Calculated properties

[r2SCAN meta-GGA] Ga2Al4P3As3 [Pm, monoclinic], neutral Al vacancy (site 2 of 4), calculated in a cell of 24 atoms: average outward breathing displacement of the defect's nearest neighbours = -0.043 Å, maximum displacement of a host atom from its unrelaxed position = 0.157 Å
[r2SCAN meta-GGA] Sr2ZrTiO6 [I4/m, tetragonal]: formation energy from the elements = -3.6 eV/atom
[r2SCAN meta-GGA] Ga5AlAs6 [P31m, trigonal], neutral As vacancy (site 1 of 3), calculated in a cell of 36 atoms: average outward breathing displacement of the defect's nearest neighbours = -0.228 Å, maximum displacement of a host atom from its unrelaxed position = 0.369 Å
[WC] SrSiV2O8 [P-3], (10-10) surface, 4.6 Å film: ionization potential = 7.3 eV
[r2SCAN meta-GGA] Mg3Zn4S7 [Cm, monoclinic], neutral Zn vacancy (site 3 of 4), calculated in a cell of 42 atoms: total spin magnetic moment of the cell = 2 μ_B, maximum local spin moment = 0.273 μ_B
[DFT-LDA] LiIrBi2O6 [R3, rhombohedral]: mean density of states in a window of roughly ±0.4 eV centred on EF = 0.464 states/eV per atom
[r2SCAN+SOC] TaAl [P63/mmc, hexagonal], neutral Ta self-interstitial, calculated in a cell of 36 atoms: mean density of states in a window of roughly ±0.4 eV centred on EF = 0.428 states/eV per atom
[DFT (PBEsol)] ZrTiTa2N4 [Pmm2, orthorhombic], Mo dopant on a Ti site, 1 in every 4 substituted: substitution energy E_sub = 2.7 eV